{"compound": "Cu2Au", "space_group": "P-3m1", "system": "-3% uniaxial strain along [0001]", "method": "LDA", "cell length a [Å]": 2.748, "c-axis lattice parameter [Å]": 6.017, "density [g/cm3]": 13.67, "⟨dNN⟩ [Å]": 2.485, "shortest Cu–neighbor distance in the first coordination shell [Å]": 2.410, "maximum distance from Cu to its first-shell neighbors [Å]": 2.748}
{"compound": "carborundum", "space_group": "Cm", "system": "+0.8% uniaxial strain along [010]", "experiment": "unstrained SiC (hexagonal, P63mc): density 3211 kg/m³ (298 K)", "method": "PBEsol", "cell length a [Å]": 10.81, "b [Å]": 2.926, "c-axis lattice parameter [Å]": 5.592, "density [g/cm3]": 3.064, "⟨dNN⟩ [Å]": 1.724, "shortest Si–neighbor distance in the first coordination shell [Å]": 1.837}
{"compound": "tantalum(V) oxide", "space_group": "Pmmn", "system": "-1.5% biaxial strain in the (010) plane", "experiment": "unstrained Ta2O5 (phase not stated): density 7.93 g/cm³ (298 K)", "method": "PBE", "cell length a [Å]": 3.812, "b [Å]": 13.28, "c-axis lattice parameter [Å]": 3.847, "density [g/cm3]": 7.540, "⟨dNN⟩ [Å]": 1.938, "shortest Ta–neighbor distance in the first coordination shell [Å]": 1.916}
{"compound": "TiF2Br2", "space_group": "Cmmm", "system": "-2% biaxial strain in the (010) plane", "method": "PBE+D3(BJ)", "cell length a [Å]": 3.832, "b [Å]": 16.09, "c-axis lattice parameter [Å]": 3.827, "density [g/cm3]": 3.458, "⟨dNN⟩ [Å]": 2.114, "shortest Br–neighbor distance in the first coordination shell [Å]": 2.412}
{"compound": "Nb2CN", "space_group": "Imm2", "method": "PBE", "cell length a [Å]": 3.006, "b [Å]": 5.734, "c-axis lattice parameter [Å]": 5.211, "density [g/cm3]": 7.832, "⟨dNN⟩ [Å]": 2.232, "shortest C–neighbor distance in the first coordination shell [Å]": 2.240}
{"compound": "ordered Cd0.5Hg0.5Te", "space_group": "P3m1", "system": "+0.5% uniaxial strain along [11-20]", "method": "PBEsol", "cell length a [Å]": 4.589, "c-axis lattice parameter [Å]": 7.518, "density [g/cm3]": 6.854, "⟨dNN⟩ [Å]": 2.814, "shortest Te–neighbor distance in the first coordination shell [Å]": 2.811, "maximum distance from Te to its first-shell neighbors [Å]": 2.824}
{"compound": "ordered Mg0.4Zn0.6O", "space_group": "R3m", "method": "PBEsol", "cell length a [Å]": 3.232, "c-axis lattice parameter [Å]": 39.31, "density [g/cm3]": 4.549, "⟨dNN⟩ [Å]": 1.970, "shortest O–neighbor distance in the first coordination shell [Å]": 1.964, "maximum distance from O to its first-shell neighbors [Å]": 1.985}
{"compound": "HfGeSi2O8", "space_group": "Pm", "system": "+3% biaxial strain in the (010) plane", "method": "PBEsol", "cell length a [Å]": 4.517, "b [Å]": 2.822, "c-axis lattice parameter [Å]": 9.193, "density [g/cm3]": 6.170, "⟨dNN⟩ [Å]": 1.868, "shortest Hf–neighbor distance in the first coordination shell [Å]": 2.004}